Computed values

Al3Mn4Ti2 (space group P-3m1, #164) was studied in PET-OMat-S (machine-learned potential) (remark: without LO-TO splitting), where its highest zone-center phonon equals 377 cm⁻¹. Within DFT (r2SCAN), Fe7Ni2 (space group P-3m1, #164) (+2.4% biaxial strain in the (0001) plane) is found to have a volume of 12.0 Å³ per atom.